[LAK on r²SCAN geometries] amorphous gallium zinc oxide with an atomic Ga:Zn ratio of 2:1, O atom (bonded to 1 Ga and 2 Zn; 3.45 Å from the defect) at an O vacancy (charge 0; the missing O was bonded to 2 Ga and 1 Zn; nearest metals Ga at 1.5 Å, Ga at 1.7 Å, Zn at 2.6 Å, Zn at 3.2 Å and Ga at 3.6 Å) (remark: such values missed their lab check; a learned potential made the glass): ¹⁷O QCC (C_Q) = 4.66 MHz
[HSE06 on r²SCAN geometries] amorphous In-Ga-Zn-O (In:Ga:Zn = 1:3:2), O atom (bonded to 1 In and 2 Ga; 2.17 Å from the defect) at interstitial H (charge +1; as a hydroxyl; nearest metals Zn at 2.4 Å, In at 2.5 Å, Zn at 2.6 Å, Ga at 2.8 Å and Zn at 3.5 Å) (remark: such values missed their lab check; a learned potential made the glass): ¹⁷O QCC (C_Q) = 5.33 MHz
[HSE06 on r²SCAN geometries] amorphous indium zinc oxide with an atomic In:Zn ratio of 1:1, In atom (bonded to 6 O; 2.70 Å from the defect) at interstitial H (charge +1; as a hydroxyl; nearest metals Zn at 2.2 Å, In at 2.6 Å, In at 2.7 Å, In at 2.7 Å and In at 2.9 Å) (remark: such values missed their lab check, which had only other elements; a learned potential made the glass): ¹¹⁵In nuclear quadrupole coupling constant (C_Q) = 177 MHz
[ωB97M-V//r²SCAN+rVV10] β-Si3N4(0001) with 6.0 × 10^14 cm⁻² NH2 and 6.0 × 10^14 cm⁻² NH, etch step (*N)2(*NH)SiF + HF(g) + H2O(g) → (*N)(*NH)SiF2 + *NH + H2O(g) (HF breaking the Si-N back bond (to *N), with H2O as the proton's relay), cell area 1.50 nm² (remark: r2SCAN+rVV10 missed its lab check on barriers; a barrierless path may exist; a better way to the gas may need less; a higher saddle may lie on the way; the saddle covers only a later part of the step): max_(i<j) (E_j − E_i) along the reaction path, including desorption = 1.34 eV
[DD-PBE0 on HSE06 geometries] monoclinic ZrO2 [P21/c], C on O's site next to N on O's site, charge 0, spin 1/2, on the O site with 4 Zr at a mean 2.21 Å and the O site with 3 Zr at a mean 2.09 Å, about C1 symmetry, nucleus: Zr with 6 O at 2.08 to 2.21 Å and 1 C at 2.46 Å, 3.04 Å from the atom with the most spin (remark: this charge is never the stable one; the isotropic part lacks core polarization): ⁹¹Zr anisotropic hyperfine coupling constant b (A∥ = a + 2b) = -10.2 MHz
[DFT (r2SCAN)] chlorine-doped Ga2O3 in the α (R-3c) phase (Cl on 2.08% of O sites, 1.3×10²¹ Cl atoms per cm³), periodic charge-neutral doping, pristine r2SCAN lattice constants, SOC not included (remark: not checked against measurements): doping-induced valence band edge shift (aligned at the host cores) = -0.020 eV, Bloch character retained by the valence band edge = 96 %, Cl character at the top of the valence band = 1.9 %, change in CBM energy due to doping, with the host atom cores as reference = 0.008 eV, spectral weight retained by the conduction band edge = 98 %, Cl character of the CBM = 0.9 %
[DFT (r2SCAN)] Nb1 P1 [I4_1md, tetragonal], freestanding (112) thin film (t = 0.66 nm), asymmetric slab of 6 atomic layers, ordered O adlayer (3.4 atoms/nm²) on the Nb-terminated top surface: adsorbate height h_O measured from the film's topmost atom = 1.25 angstrom, shortest O–Nb adsorbate–substrate distance = 1.95 angstrom
[ωB97X-D3(BJ)] gaseous La(NHMe)3⁻, doublet, anion of: tris(methylamido)lanthanum: zero-point energy = 4.256 eV
[r²SCAN + transition-state theory with a kT/h prefactor] a Si dangling bond (backed by two Si and one Ge) near the interface of SiO2 on Si0.5Ge0.5(001) strained to Si, 0.8 Å into the Si0.5Ge0.5 from interface 2, total charge +1, reaction: Si-H + H in a bond of the channel → bare Si + H2 (remark: one path at one site in one model; the reactants have a lower arrangement; the same calculation in HSE06 missed its lab check): common logarithm of the forward rate coefficient in s⁻¹, with zero-point correction, at 125 °C = 3.7, common logarithm of the forward rate coefficient in s⁻¹, with zero-point correction, at 400 °C = 7.7
[DFT (r2SCAN)] amorphous In-Ga oxide (In:Ga = 1:5), Ga atom (neighbours O at 1.84, 1.84, 1.85 and 1.87 Å; nearest metal Ga at 3.06 Å; 4.77 Å from the defect) at an O vacancy with one H 3.1 Å away (charge 0; as a hydroxyl; the missing O was bonded to 1 In and 2 Ga; the metals nearest to the vacant site are Ga at 1.5 Å, Ga at 1.5 Å, Ga at 3.0 Å, In at 3.0 Å and In at 3.4 Å) (remark: a learned potential made the glass; this form is never the stable one in HSE06): site-projected s spin magnetisation (PAW sphere) = 0.007 electrons, p contribution to the atom's net spin in its projector augmented-wave (PAW) sphere = 0.003 electrons, d component of the site-projected spin magnetisation (PAW sphere) = 0.001 electrons
[optB88-vdW//rev-vdW-DF2] Ta(CH3)3Cl2 adsorbed on Si-terminated TaSi2(10-12) precovered with 6.5 I per nm², 1.53 nm² cell (remark: the same calculation in rev-vdW-DF2 missed its lab check on clean surfaces; the surface itself rearranges; an adsorbed state may be short-lived; the search may have missed a lower arrangement of the layer): adsorption energy, with more negative values meaning stronger binding = -0.63 eV
[harmonic transition-state theory on RPBE//rev-vdW-DF2] the reaction CH3C(O)CHCCCH* → CH2C(O)CHCCCH* + H* on Rh(100): log10 k_fwd (s⁻¹) at 200 °C = 7.8, log10 k_fwd (s⁻¹) at 300 °C = 8.6, log10 k_fwd (s⁻¹) at 400 °C = 9.2, log10 of the site-normalized backward rate constant in s⁻¹ at unit coverages, 300 °C = 7.9